Simulation summary

α-cristobalite SiO2(101) surface with 4.9 single silanol groups per nm², band of the scissor of CH2 bonded to C and N (mixed with the antisymmetric deformation of CH3 bonded to C; 2 modes per cell) at the reacting site after the step O-SiMe3* + SiH2(NEt2)2 → O-SiH2(NEt2)* + SiMe3(NEt2) (earlier: SiMe3(NMe2) binds at O-H and loses NMe2 as HNMe2), 1.6 nm² supercell by r2SCAN+rVV10 (remark: not checked against measurements; the product may have lower forms) → IR intensity per cell with the field normal to the surface 0.2 km/mol